Relaxed structures from a DFT study of interstitial Ni in Ga3AlP4 (P-43m)

They can include metastable forms and reference structures, such as a clean host or a free molecule. Learned potentials proposed many of the starting structures, and made any amorphous part.

A periodic cell (Al6Ga18NiP24, charge +2, atomic moments summing to 1.6 μB), relaxed in r2SCAN with forces of up to 0.13 eV/Å left:
49
Lattice="-5.4595 -5.4595 5.4595 -5.4595 5.4595 5.4595 -5.4595 0 -10.9189" pbc="T T T"
P -6.809 1.344 -6.845
Ga -8.159 -2.63 -5.493
Al -5.444 0.01 -5.462
Ga -8.179 2.651 -5.474
P -9.56 -4.072 -4.099
P -6.794 -1.35 -4.093
P -9.544 1.342 -4.1
Ga -10.853 2.765 -2.792
Ga -10.962 -2.686 -2.698
Ga -8.162 0.004 -2.739
Ga -2.723 0.001 -2.742
P -6.798 -4.07 -1.378
P -9.526 -1.366 -1.389
P -14.971 -1.332 -1.352
P -4.083 -1.347 -1.376
P -12.269 1.374 -1.38
P -6.812 1.38 -1.384
P -9.551 4.089 -1.356
Ga -8.164 -2.717 -0.014
Al -10.83 0.014 -0.005
Al -5.446 0.012 -0.012
Al -0.064 0 -0.031
Ga -8.158 2.733 -0.007
Ni -13.643 0.121 0.053
P -9.523 -4.089 1.332
P -12.277 -1.351 1.333
P -6.81 -1.351 1.347
P -9.524 1.391 1.364
P -4.071 1.38 1.354
P -6.804 4.123 1.351
Ga -5.46 -2.721 2.703
Ga -8.16 0.014 2.705
Ga -2.73 0.001 2.712
Ga -10.889 2.744 2.722
Ga -5.494 2.699 2.672
Ga -10.837 -2.775 2.752
Ga -13.608 -0.016 2.798
P -6.826 -4.075 4.063
P -4.104 -1.352 4.065
P -9.533 -1.338 4.072
P -6.811 1.383 4.095
Ga -8.185 -2.727 5.432
Al -10.902 0.011 5.437
Al -5.451 0.008 5.436
Ga -8.184 2.744 5.434
P -6.81 -1.365 6.788
P -9.555 1.392 6.796
P -6.829 4.089 6.824
Ga -8.191 0.01 8.086

A periodic cell (Al6Ga18NiP24, charge +4, atomic moments summing to 2.7 μB), relaxed in r2SCAN:
49
Lattice="-5.4595 -5.4595 5.4595 -5.4595 5.4595 5.4595 -5.4595 0 -10.9189" pbc="T T T"
P -6.811 1.328 -6.843
Ga -8.183 -2.608 -5.468
Ga -8.186 2.622 -5.46
Al -5.453 0.003 -5.443
P -9.535 -4.122 -4.109
P -6.805 -1.35 -4.078
P -9.563 1.326 -4.08
Ga -10.859 2.772 -2.795
Ga -10.97 -2.686 -2.671
Ga -5.458 -2.728 -2.731
Ga -8.165 0.004 -2.721
Ga -2.746 -0.007 -2.727
Ga -5.381 2.685 -2.679
P -6.803 -4.081 -1.358
P -9.508 -1.387 -1.378
P -4.101 -1.351 -1.37
P -6.831 1.388 -1.372
P -14.982 -1.356 -1.332
P -12.3 1.342 -1.35
P -9.572 4.066 -1.334
Ga -8.157 -2.735 0.018
Al -10.819 -0.017 0.005
Al -5.454 0.014 -0.002
Al -0.099 -0.015 -0.007
Ni -13.647 0.057 -0.001
Ga -8.168 2.713 0.022
P -9.541 -4.08 1.348
P -12.314 -1.358 1.335
P -6.812 -1.351 1.362
P -1.406 -1.393 1.376
P -9.541 1.379 1.385
P -4.079 1.386 1.37
P -6.831 4.117 1.362
Ga -5.457 -2.728 2.723
Ga -8.165 -0.006 2.718
Ga -2.745 0.002 2.719
Ga -5.527 2.685 2.672
Ga -13.634 -0.028 2.84
P -6.832 -4.081 4.07
P -9.54 -1.341 4.094
P -4.111 -1.349 4.074
P -6.83 1.38 4.107
Ga -8.204 -2.747 5.432
Al -5.463 0.002 5.439
Ga -8.215 2.725 5.431
Al -10.915 -0.014 5.457
P -6.805 -1.391 6.791
P -9.569 1.381 6.812
Ga -8.201 -0.028 8.074

A periodic cell (Al6Ga18NiP24), relaxed in r2SCAN with forces of up to 0.17 eV/Å left:
49
Lattice="-5.4595 -5.4595 5.4595 -5.4595 5.4595 5.4595 -5.4595 0 -10.9189" pbc="T T T"
Ga -8.178 -0.003 -8.198
P -9.537 -1.368 -6.828
P -6.817 1.356 -6.827
Al -10.907 -5.445 -5.452
Al -10.903 -0.006 -5.462
Al -5.447 0.005 -5.459
Ga -8.177 2.703 -5.451
Ga -8.175 -2.699 -5.438
P -9.615 -4.06 -4.063
P -6.803 -1.352 -4.081
P -9.554 1.358 -4.085
P -12.273 4.095 -4.102
Ga -10.93 -2.682 -2.679
Ga -8.176 0.008 -2.725
Ga -2.724 0.008 -2.733
Ga -10.898 2.755 -2.732
P -6.81 -4.082 -1.355
P -4.079 -1.358 -1.362
P -12.266 1.354 -1.39
P -6.813 1.37 -1.358
P -9.536 4.096 -1.355
P -14.975 -1.342 -1.348
P -9.529 -1.349 -1.347
Ga -8.172 -2.721 0.012
Al -10.895 0.013 0.012
Al -5.445 0.005 0.005
Ga -8.171 2.735 0.009
Ni -13.437 0.315 0.308
P -9.548 -4.085 1.363
P -12.268 -1.385 1.36
P -6.807 -1.355 1.372
P -9.536 1.376 1.375
P -4.084 1.373 1.369
P -6.812 4.104 1.369
Ga -5.451 -2.728 2.734
Ga -8.169 0.012 2.732
Ga -10.904 2.736 2.737
Ga -5.442 2.745 2.74
Ga -10.891 -2.724 2.757
Ga -13.643 0.024 2.762
P -6.814 -4.097 4.089
P -9.531 -1.348 4.104
P -6.805 1.37 4.1
Ga -8.173 -2.736 5.457
Al -10.912 0.006 5.46
Ga -8.177 2.73 5.458
P -6.813 -1.369 6.814
P -9.555 1.376 6.817
Ga -8.175 0.01 8.156

A periodic cell (Al6Ga18NiP24, charge -2), relaxed in r2SCAN:
49
Lattice="-5.4595 -5.4595 5.4595 -5.4595 5.4595 5.4595 -5.4595 0 -10.9189" pbc="T T T"
Ga -8.166 -0.01 -8.194
P -6.81 1.363 -6.837
Ga -8.184 -2.688 -5.465
Al -5.459 0.002 -5.474
Ga -8.185 2.729 -5.466
Al -10.913 0.001 -5.447
P -9.553 -4.058 -4.092
P -12.289 -1.342 -4.087
P -6.814 -1.34 -4.086
P -4.076 1.344 -4.089
P -9.555 1.362 -4.091
Ga -10.906 2.781 -2.755
Ga -10.923 -2.674 -2.712
Ga -8.207 -0.009 -2.727
Ga -2.701 -0.004 -2.729
Ga -5.45 2.671 -2.707
P -4.082 -1.378 -1.368
P -12.275 1.397 -1.381
P -9.546 4.12 -1.376
P -9.565 -1.345 -1.333
P -6.831 1.34 -1.346
Ga -8.19 -2.744 0.001
Al -16.324 0.006 -0.003
Ni -13.636 -0.003 0
Al -10.963 0.006 -0.002
Al -5.455 -0.01 -0.004
Ga -8.198 2.716 -0.007
P -1.349 -1.343 1.333
P -4.086 1.34 1.347
P -6.815 4.059 1.349
P -12.27 -1.387 1.375
P -6.828 -1.375 1.36
P -9.572 1.365 1.362
Ga -5.468 -2.73 2.728
Ga -13.638 0.009 2.712
Ga -8.209 -0.001 2.724
Ga -10.911 2.73 2.731
Ga -5.466 2.671 2.705
P -6.807 -4.094 4.101
P -9.556 -1.397 4.1
P -4.104 -1.342 4.083
P -6.839 1.342 4.092
P -12.271 1.371 4.095
P -4.102 4.074 4.078
Ga -8.181 -2.743 5.464
Al -10.916 -0.004 5.457
Ga -8.183 2.716 5.456
P -9.568 1.376 6.821
Ga -8.195 0.011 8.195

A periodic cell (Al6Ga18NiP24, charge -1, atomic moments summing to 0.4 μB), relaxed in r2SCAN:
49
Lattice="-5.4595 -5.4595 5.4595 -5.4595 5.4595 5.4595 -5.4595 0 -10.9189" pbc="T T T"
Ga -8.174 -0.008 -8.196
P -6.815 1.359 -6.833
Ga -8.185 -2.702 -5.463
Al -10.913 -0.001 -5.456
Al -5.459 -0.002 -5.467
Ga -8.184 2.72 -5.464
P -9.556 -4.073 -4.09
P -6.815 -1.354 -4.088
P -9.554 1.361 -4.093
P -4.082 1.352 -4.096
Ga -10.924 -2.696 -2.713
Ga -8.198 -0.008 -2.729
Ga -2.712 -0.001 -2.731
Ga -5.449 2.689 -2.711
Ga -10.91 2.759 -2.749
P -6.814 -4.086 -1.367
P -4.086 -1.368 -1.367
P -6.832 1.349 -1.353
P -12.277 1.381 -1.377
P -9.549 4.105 -1.37
P -9.559 -1.353 -1.346
Ga -8.188 -2.735 -0.001
Al -16.346 0.004 -0.004
Ni -13.639 -0.007 0.005
Al -10.944 0.002 0
Al -5.456 -0.004 -0.002
Ga -8.193 2.724 -0.003
P -12.27 -1.382 1.375
P -6.826 -1.367 1.36
P -4.084 1.35 1.351
P -9.565 1.365 1.36
P -6.816 4.08 1.355
Ga -5.466 -2.728 2.728
Ga -13.641 0.004 2.728
Ga -8.2 0.002 2.724
Ga -10.909 2.731 2.729
Ga -5.465 2.69 2.71
P -6.812 -4.095 4.097
P -9.553 -1.378 4.097
P -4.099 -1.353 4.084
P -6.832 1.351 4.095
P -4.1 4.081 4.081
Ga -8.182 -2.736 5.458
Al -10.916 0.002 5.456
Ga -8.186 2.724 5.456
P -6.825 -1.355 6.824
P -9.563 1.376 6.823
P -6.814 4.106 6.802
Ga -8.192 0.004 8.181

A periodic cell (Al6Ga18NiP24, charge +1, atomic moments summing to 0.8 μB), relaxed in r2SCAN with forces of up to 0.15 eV/Å left:
49
Lattice="-5.4595 -5.4595 5.4595 -5.4595 5.4595 5.4595 -5.4595 0 -10.9189" pbc="T T T"
P -6.82 1.348 -6.831
Ga -8.156 -2.646 -5.459
Al -5.455 0.013 -5.452
Ga -8.188 2.69 -5.465
P -9.609 -4.08 -4.091
P -12.272 -1.372 -4.1
P -6.796 -1.347 -4.07
P -9.548 1.346 -4.091
P -12.285 4.074 -4.083
Ga -10.86 2.753 -2.751
Ga -10.941 -2.686 -2.673
Ga -8.171 0.012 -2.723
Ga -2.724 0.001 -2.733
P -4.082 -1.352 -1.36
P -9.531 -1.349 -1.353
P -12.295 1.369 -1.39
P -6.816 1.385 -1.368
P -6.802 -4.068 -1.35
P -14.989 -1.346 -1.347
P -9.545 4.098 -1.343
Ga -8.171 -2.713 0.015
Al -10.865 0.016 0.022
Al -5.447 0.011 0.001
Al -0.026 -0.006 -0.004
Ga -8.16 2.741 0.014
Ni -13.423 0.317 0.313
P -9.538 -4.087 1.354
P -12.282 -1.391 1.36
P -6.806 -1.354 1.371
P -9.529 1.383 1.377
P -4.087 1.372 1.368
P -6.807 4.106 1.372
Ga -5.46 -2.735 2.731
Ga -8.159 0.014 2.73
Ga -2.728 -0.004 2.718
Ga -10.894 2.738 2.74
Ga -5.448 2.737 2.736
Ga -10.844 -2.741 2.773
Ga -13.601 -0.006 2.804
P -6.828 -4.095 4.089
P -4.099 -1.361 4.088
P -9.523 -1.334 4.105
P -6.808 1.374 4.102
Ga -8.181 -2.737 5.46
Al -10.912 0.005 5.464
Al -5.459 -0.002 5.459
Ga -8.186 2.727 5.452
P -9.558 1.379 6.815
Ga -8.199 0.001 8.144

A periodic cell (Al6Ga18NiP24, charge +3, atomic moments summing to 2.2 μB), relaxed in r2SCAN with forces of up to 0.18 eV/Å left:
49
Lattice="-5.4595 -5.4595 5.4595 -5.4595 5.4595 5.4595 -5.4595 0 -10.9189" pbc="T T T"
P -6.795 1.344 -6.859
Ga -8.164 -2.611 -5.485
Al -5.441 0.017 -5.457
Ga -8.178 2.636 -5.476
P -9.536 -4.106 -4.117
P -6.791 -1.35 -4.092
P -9.55 1.34 -4.092
Ga -10.845 2.795 -2.801
Ga -10.965 -2.647 -2.688
Ga -8.148 0.014 -2.737
Ga -2.733 -0.003 -2.741
P -9.498 -1.369 -1.391
P -4.086 -1.347 -1.375
P -12.286 1.348 -1.366
P -6.814 1.391 -1.379
P -14.967 -1.333 -1.35
P -9.551 4.083 -1.342
Ga -8.153 -2.721 -0.005
Al -10.807 0.011 -0.012
Al -5.449 0.01 -0.013
Al -0.087 0.006 -0.014
Ni -13.643 0.062 0.017
Ga -8.159 2.729 0.002
P -9.529 -4.075 1.335
P -12.295 -1.342 1.325
P -6.804 -1.352 1.352
P -1.39 -1.379 1.365
P -9.52 1.386 1.371
P -4.072 1.387 1.351
P -6.812 4.128 1.35
Ga -5.46 -2.723 2.708
Ga -8.153 0.007 2.708
Ga -2.736 0.012 2.706
Ga -10.888 2.742 2.721
Ga -5.512 2.695 2.656
Ga -10.829 -2.767 2.774
Ga -13.635 0.008 2.825
P -6.83 -4.079 4.058
P -4.098 -1.351 4.061
P -9.53 -1.329 4.078
P -12.247 1.388 4.085
P -6.812 1.386 4.094
Ga -8.187 -2.732 5.427
Al -10.903 0.007 5.444
Al -5.446 0.014 5.427
Ga -8.194 2.734 5.429
P -6.804 -1.368 6.77
P -9.561 1.391 6.799
Ga -8.179 0.015 8.063

A periodic cell (Al6Ga18NiP24, charge +2, atomic moments summing to 1.5 μB), relaxed in r2SCAN:
49
Lattice="-5.4595 -5.4595 5.4595 -5.4595 5.4595 5.4595 -5.4595 0 -10.9189" pbc="T T T"
P -6.794 1.343 -6.866
Al -5.431 -0.022 -5.507
Ga -8.159 2.686 -5.505
Ga -8.177 -2.76 -5.359
P -9.518 1.319 -4.157
P -9.553 -4.14 -4.106
P -6.784 -1.372 -4.117
Ga -10.899 -2.756 -2.751
Ga -8.172 -0.019 -2.761
Ga -2.74 -0.028 -2.791
Ga -10.835 2.733 -2.814
Ga -5.455 2.703 -2.77
P -9.55 -1.372 -1.415
P -4.084 -1.383 -1.416
P -6.808 1.341 -1.408
P -12.23 1.366 -1.442
P -9.525 4.072 -1.401
Ga -8.202 -2.758 -0.052
Al -5.442 -0.023 -0.056
Al -10.902 -0.065 0.003
Ga -8.171 2.694 -0.05
P -9.547 -4.108 1.323
P -12.29 -1.398 1.33
P -6.841 -1.364 1.294
P -4.087 1.345 1.305
P -9.553 1.352 1.311
P -6.825 4.058 1.336
Ga -2.676 0.03 2.646
Ga -5.597 -2.754 2.677
Ga -13.622 -0.032 2.707
Ga -8.205 -0.02 2.682
Ga -10.894 2.694 2.698
Ga -5.449 2.688 2.669
P -4.052 -1.355 4.018
P -6.801 1.319 4.024
P -6.843 -4.136 4.057
P -9.549 -1.376 4.052
P -12.271 1.357 4.061
P -4.101 4.035 4.068
Ga -8.139 2.73 5.347
Ga -8.208 -2.756 5.398
Al -10.961 -0.063 5.407
Al -5.481 -0.013 5.443
P -9.514 1.366 6.744
P -6.801 -1.428 6.763
P -6.794 4.072 6.762
Ga -8.19 -0.168 8.147
Ni -8.567 2.306 8.543
Al -10.895 -0.011 10.86

A periodic cell (Al6Ga18NiP24, charge +2, atomic moments summing to 1.5 μB), relaxed in r2SCAN with forces of up to 0.11 eV/Å left:
49
Lattice="-5.4595 -5.4595 5.4595 -5.4595 5.4595 5.4595 -5.4595 0 -10.9189" pbc="T T T"
Ga -8.226 0.073 -8.151
P -6.788 1.382 -6.846
Ga -8.206 -2.68 -5.455
Ga -8.067 2.761 -5.465
Al -5.447 0.025 -5.448
Ni -10.559 3.111 -5.099
P -9.548 -4.059 -4.091
P -6.824 -1.338 -4.11
P -9.575 1.343 -4.116
Ga -10.907 -2.679 -2.746
Ga -5.474 -2.723 -2.741
Ga -8.117 -0.003 -2.671
Ga -2.745 0.004 -2.746
Ga -10.918 2.752 -2.616
P -6.831 -4.071 -1.375
P -9.559 -1.333 -1.372
P -4.122 -1.343 -1.39
P -6.812 1.412 -1.361
P -9.536 4.129 -1.359
P -12.304 1.381 -1.335
Ga -8.188 -2.716 -0.012
Al -10.902 0.024 0.004
Al -5.473 0.007 -0.012
Ga -8.196 2.739 0.004
P -1.421 -1.369 1.317
P -6.837 -1.346 1.344
P -4.091 1.371 1.336
P -6.842 4.113 1.346
P -9.549 -4.072 1.358
P -12.268 -1.329 1.379
P -9.559 1.391 1.36
Ga -10.898 -2.718 2.722
Ga -5.483 -2.707 2.698
Ga -13.646 0.031 2.726
Ga -8.213 -0.006 2.7
Ga -5.503 2.716 2.663
P -4.132 4.096 4.047
P -6.856 -4.061 4.064
P -4.101 -1.363 4.065
P -9.566 -1.342 4.085
P -6.847 1.369 4.07
Al -5.473 -5.326 5.448
Ga -8.214 -2.703 5.439
Al -10.941 0.007 5.438
Al -5.494 -0.02 5.419
Ga -8.262 2.715 5.405
P -6.847 -1.359 6.82
P -9.588 1.368 6.818
Ga -8.147 0.078 8.143

A periodic cell (Al6Ga18NiP24, charge +1, atomic moments summing to 0.8 μB), relaxed in r2SCAN with forces of up to 0.18 eV/Å left:
49
Lattice="-5.4595 -5.4595 5.4595 -5.4595 5.4595 5.4595 -5.4595 0 -10.9189" pbc="T T T"
P -6.812 1.38 -6.843
Ga -8.207 -2.72 -5.459
Al -10.89 -0.039 -5.457
Al -5.456 0.03 -5.462
Ga -8.114 2.716 -5.438
P -9.565 -4.073 -4.093
P -6.818 -1.356 -4.123
P -9.581 1.384 -4.049
Ga -10.917 -2.699 -2.741
Ga -5.467 -2.713 -2.735
Ga -13.599 0.046 -2.747
Ga -8.135 -0.024 -2.718
Ga -2.749 0.032 -2.727
Ga -10.942 2.775 -2.694
P -6.832 -4.067 -1.369
P -9.562 -1.335 -1.373
P -4.117 -1.336 -1.38
P -6.833 1.409 -1.376
P -9.554 4.126 -1.359
P -12.284 1.389 -1.346
Ga -8.198 -2.708 -0.01
Al -10.909 0.026 0.003
Al -5.477 0.024 -0.021
Ga -8.205 2.749 -0.003
P -6.817 -1.353 1.348
P -4.093 1.371 1.333
P -9.56 -4.064 1.36
P -12.292 -1.32 1.368
P -1.382 -1.343 1.363
P -9.544 1.387 1.377
P -6.853 4.135 1.352
Ga -5.458 2.755 2.625
Ga -10.922 -2.701 2.718
Ga -5.472 -2.718 2.723
Ga -13.664 0.032 2.737
Ga -8.195 -0.029 2.71
Ga -2.751 0.031 2.735
P -6.842 -4.064 4.086
P -4.093 -1.363 4.077
P -9.571 -1.342 4.096
P -6.865 1.42 4.091
Ni -5.085 2.404 5.072
Ga -8.204 -2.708 5.441
Al -5.493 -5.412 5.466
Al -10.931 0.028 5.452
Ga -8.245 2.768 5.471
P -6.838 -1.353 6.811
P -9.568 1.369 6.838
P -9.588 -1.291 9.529

A periodic cell (Al6Ga18NiP24), relaxed in r2SCAN with forces of up to 0.11 eV/Å left:
49
Lattice="-5.4595 -5.4595 5.4595 -5.4595 5.4595 5.4595 -5.4595 0 -10.9189" pbc="T T T"
P -6.819 1.357 -6.847
Ga -8.179 -2.73 -5.48
Al -10.902 -0.002 -5.472
Al -5.456 0.001 -5.472
Ga -8.172 2.719 -5.473
P -9.547 -4.088 -4.116
P -12.263 -1.356 -4.095
P -6.816 -1.372 -4.116
P -9.543 1.364 -4.109
P -4.144 1.381 -4.09
P -12.266 4.101 -4.1
Ga -8.176 -0.008 -2.754
Ga -10.91 -2.737 -2.742
Ga -13.622 0.009 -2.732
Ga -2.718 0.01 -2.669
Ga -10.9 2.733 -2.737
P -9.543 -1.367 -1.387
P -4.081 -1.377 -1.359
P -14.987 -1.349 -1.363
P -12.26 1.366 -1.37
P -6.815 1.353 -1.386
P -9.526 4.101 -1.37
Ga -8.178 -2.679 0
Al -16.367 0.004 -0.005
Al -10.904 -0.009 -0.012
Al -5.445 0.01 -0.014
Ga -8.174 2.706 -0.009
Ni -7.82 -5.069 0.431
P -12.267 -1.378 1.342
P -6.799 -1.345 1.36
P -9.549 1.355 1.359
P -4.088 1.375 1.353
P -6.801 4.064 1.354
Ga -5.447 -2.739 2.702
Ga -13.64 -0.006 2.684
Ga -8.171 0.008 2.723
Ga -2.727 0 2.711
Ga -10.893 2.745 2.712
Ga -5.423 2.739 2.749
Ga -10.915 -2.697 2.755
P -12.281 1.35 4.049
P -6.808 -4.078 4.112
P -9.525 -1.355 4.091
P -4.087 -1.367 4.075
P -6.808 1.369 4.087
Al -10.88 0.012 5.449
Ga -8.174 -2.715 5.466
Ga -8.159 2.731 5.46
P -9.522 1.366 6.818

A periodic cell (Al6Ga18NiP24), relaxed in r2SCAN with forces of up to 0.13 eV/Å left:
49
Lattice="-5.4595 -5.4595 5.4595 -5.4595 5.4595 5.4595 -5.4595 0 -10.9189" pbc="T T T"
P -6.803 1.357 -6.842
Ga -8.171 -2.731 -5.483
Al -10.894 -0.012 -5.48
Al -5.443 -0.005 -5.472
Ga -8.168 2.717 -5.476
P -9.534 -4.092 -4.117
P -6.817 -1.36 -4.112
P -9.535 1.356 -4.113
P -4.085 1.35 -4.095
P -12.252 4.104 -4.103
Ga -10.901 -2.735 -2.749
Ga -13.617 -0.029 -2.722
Ga -8.174 -0.003 -2.74
Ga -2.727 -0.022 -2.731
Ga -10.9 2.72 -2.748
P -9.539 -1.372 -1.381
P -4.098 -1.411 -1.352
P -12.259 1.36 -1.376
P -6.803 1.352 -1.379
P -9.542 4.075 -1.368
Ga -8.204 -2.741 -0.007
Al -16.356 0.002 -0.021
Al -10.897 -0.008 -0.012
Al -5.461 -0.022 0.002
Ga -8.158 2.72 -0.012
Ni -5.694 -2.844 0.153
P -12.265 -1.374 1.348
P -9.531 1.359 1.346
P -4.072 1.352 1.339
P -6.853 -1.325 1.381
P -6.811 4.093 1.36
Ga -10.907 -2.735 2.721
Ga -5.452 -2.743 2.708
Ga -13.66 -0.032 2.703
Ga -2.714 -0.002 2.714
Ga -10.919 2.714 2.69
Ga -5.435 2.719 2.698
Ga -8.218 0.012 2.767
P -6.812 -4.109 4.073
P -9.562 -1.372 4.106
P -4.08 -1.377 4.064
P -12.28 1.345 4.054
P -6.789 1.357 4.072
P -4.084 4.078 4.083
Ga -8.17 -2.739 5.439
Ga -8.13 2.727 5.444
Al -10.911 0.014 5.466
P -6.803 -1.374 6.802
P -9.492 1.36 6.806

A periodic cell (Al6Ga18NiP24, charge -1, atomic moments summing to 0.4 μB), relaxed in r2SCAN with forces of up to 0.11 eV/Å left:
49
Lattice="-5.4595 -5.4595 5.4595 -5.4595 5.4595 5.4595 -5.4595 0 -10.9189" pbc="T T T"
P -6.872 1.337 -6.811
Ga -8.255 -2.778 -5.473
Al -5.52 -0.044 -5.458
Ga -8.243 2.69 -5.457
P -9.609 -4.14 -4.095
P -6.889 -1.415 -4.102
P -9.604 1.321 -4.103
P -4.162 1.316 -4.094
Ga -10.969 -2.777 -2.733
Ga -5.529 -2.77 -2.733
Ga -8.245 -0.037 -2.731
Ga -2.789 -0.037 -2.724
Ga -10.97 2.67 -2.733
Ga -5.519 2.68 -2.73
P -9.612 -1.41 -1.367
P -4.18 -1.377 -1.37
P -12.335 1.317 -1.365
P -6.888 1.328 -1.359
P -9.617 4.048 -1.369
Ga -8.259 -2.783 -0.008
Al -10.971 -0.036 0.001
Al -5.517 -0.025 0.015
Ga -8.251 2.692 -0.003
P -12.333 -1.409 1.362
P -6.87 -1.416 1.37
P -9.618 1.338 1.36
P -4.118 1.335 1.358
P -6.892 4.072 1.355
Ni -5.718 0.225 2.62
Ga -5.524 -2.798 2.732
Ga -13.704 -0.038 2.728
Ga -8.263 -0.018 2.732
Ga -2.767 -0.027 2.726
Ga -5.54 2.724 2.735
P -6.891 -4.147 4.112
P -9.613 -1.399 4.085
P -4.169 -1.386 4.063
P -12.341 1.32 4.092
P -4.146 4.06 4.094
P -6.932 1.373 4.154
Al -5.519 -0.018 5.419
Ga -8.232 -2.726 5.452
Al -10.968 -0.043 5.457
Ga -8.302 2.759 5.495
Al -5.517 5.413 5.459
P -6.852 -1.389 6.816
P -9.606 1.308 6.826
P -6.871 4.055 6.834
Ga -8.235 -0.051 8.179

A periodic cell (Al6Ga18NiP24, charge -1, atomic moments summing to 0.4 μB), relaxed in r2SCAN with forces of up to 0.16 eV/Å left:
49
Lattice="-5.4595 -5.4595 5.4595 -5.4595 5.4595 5.4595 -5.4595 0 -10.9189" pbc="T T T"
Ga -8.211 -0.013 -8.16
P -6.84 1.363 -6.812
Ga -8.223 -2.762 -5.453
Al -5.481 -0.01 -5.465
Ga -8.218 2.712 -5.453
P -9.586 -4.113 -4.085
P -6.86 -1.375 -4.109
P -9.587 1.354 -4.096
P -4.133 1.374 -4.125
Ga -5.494 -2.737 -2.756
Ga -2.749 0.016 -2.788
Ga -10.946 -2.747 -2.731
Ga -8.217 0.001 -2.738
Ga -10.96 2.71 -2.735
Ga -5.484 2.717 -2.731
P -6.849 -4.098 -1.369
P -9.585 -1.37 -1.379
P -4.125 -1.385 -1.356
P -12.311 1.348 -1.355
P -6.857 1.364 -1.372
P -9.588 4.077 -1.372
Ni -3.045 0.383 -0.413
Ga -8.22 -2.732 -0.023
Al -10.943 -0.009 0
Al -5.497 0.004 -0.006
Al -0.049 0.004 -0.007
Ga -8.224 2.72 -0.012
P -6.865 -1.352 1.34
P -6.855 4.093 1.35
P -12.309 -1.379 1.363
P -1.411 -1.365 1.355
P -4.12 1.339 1.403
P -9.579 1.357 1.354
Ga -5.464 -2.677 2.678
Ga -13.673 -0.008 2.734
Ga -8.214 -0.004 2.724
Ga -5.497 2.758 2.734
P -6.777 -4.061 4.062
P -4.117 -1.375 4.111
P -9.593 -1.348 4.082
P -6.838 1.347 4.082
P -4.129 4.088 4.117
Ga -8.21 -2.677 5.453
Al -10.945 0 5.461
Al -5.492 -0.013 5.454
Ga -8.218 2.702 5.451
P -6.854 -1.362 6.838
P -9.575 1.342 6.83
Ga -8.227 -0.017 8.208

A periodic cell (Al6Ga18NiP24, charge +2, atomic moments summing to 1.6 μB), relaxed in r2SCAN with forces of up to 0.29 eV/Å left:
49
Lattice="-5.4595 -5.4595 5.4595 -5.4595 5.4595 5.4595 -5.4595 0 -10.9189" pbc="T T T"
Ga -8.176 0.052 -8.188
P -9.512 -1.341 -6.84
P -6.787 1.392 -6.836
Ni -10.7 2.605 -5.583
Al -10.9 -5.368 -5.46
Ga -8.17 -2.703 -5.457
Al -10.893 -0.046 -5.465
Al -5.424 0.041 -5.454
Ga -8.058 2.786 -5.461
P -9.516 -4.06 -4.089
P -12.254 -1.371 -4.091
P -6.774 -1.356 -4.12
P -9.533 1.392 -4.064
P -12.257 4.111 -4.113
Ga -13.55 0.066 -2.795
Ga -10.867 -2.705 -2.726
Ga -8.073 -0.037 -2.703
Ga -2.714 0.038 -2.738
Ga -10.902 2.773 -2.667
P -6.797 -4.059 -1.374
P -15.001 -1.308 -1.373
P -9.523 -1.327 -1.372
P -4.082 -1.322 -1.382
P -6.794 1.415 -1.376
P -9.523 4.145 -1.367
P -12.264 1.384 -1.345
Ga -8.159 -2.706 -0.012
Al -10.866 0.037 0.002
Al -5.438 0.035 -0.015
Ga -8.171 2.762 -0.021
P -6.774 -1.346 1.346
P -4.069 1.394 1.348
P -6.827 4.143 1.34
P -9.522 -4.056 1.358
P -12.23 -1.309 1.382
P -9.506 1.411 1.368
Ga -5.443 2.779 2.624
Ga -10.871 -2.701 2.722
Ga -5.443 -2.699 2.737
Ga -13.617 0.039 2.731
Ga -8.186 -0.035 2.663
Ga -10.888 2.748 2.728
P -6.814 -4.056 4.083
P -9.523 -1.323 4.103
P -6.811 1.413 4.116
Ga -8.167 -2.701 5.441
Al -10.904 0.036 5.446
Ga -8.247 2.758 5.457
P -9.554 1.38 6.842

A periodic cell (Al6Ga18NiP24, charge +2, atomic moments summing to 1.6 μB), relaxed in r2SCAN with forces of up to 0.10 eV/Å left:
49
Lattice="-5.4595 -5.4595 5.4595 -5.4595 5.4595 5.4595 -5.4595 0 -10.9189" pbc="T T T"
P -9.558 -1.386 -6.818
P -6.831 1.33 -6.847
Ga -8.208 2.704 -5.553
Ga -8.214 -2.753 -5.456
Al -5.518 0.013 -5.412
P -9.583 -4.115 -4.102
P -12.288 -1.383 -4.077
P -6.827 -1.418 -4.095
P -4.077 1.327 -4.1
P -9.538 1.353 -4.067
Ga -11.036 2.671 -2.752
Ga -10.929 -2.752 -2.733
Ga -8.203 -0.124 -2.719
Ga -2.728 -0.026 -2.713
Ni -8.288 2.804 -2.644
P -4.1 -1.388 -1.37
P -6.845 1.36 -1.383
P -9.576 -1.418 -1.339
P -12.32 1.318 -1.335
P -9.592 4.081 -1.334
Ga -8.18 -2.752 0.014
Al -5.436 -0.052 0.025
Al -10.905 -0.016 -0.013
Ga -8.175 2.671 0.107
P -12.299 -1.414 1.389
P -6.833 -1.381 1.372
P -9.579 1.314 1.402
P -4.106 1.354 1.364
P -6.823 4.08 1.382
Ga -10.812 -2.752 2.747
Ga -5.464 -2.753 2.736
Ga -2.756 -0.032 2.723
Ga -13.633 0.069 2.714
Ga -10.922 2.707 2.748
Ga -5.465 2.7 2.732
Ga -8.177 -0.031 2.752
P -6.832 -4.111 4.096
P -9.539 -1.374 4.126
P -12.274 1.348 4.119
P -6.824 1.357 4.107
P -4.12 4.084 4.088
Al -5.496 -0.052 5.438
Ga -8.181 -2.758 5.467
Al -10.917 -0.022 5.479
Ga -8.212 2.697 5.461
Al -5.483 5.436 5.456
P -9.562 1.347 6.835
P -6.854 4.077 6.814
Ga -8.207 -0.027 8.183
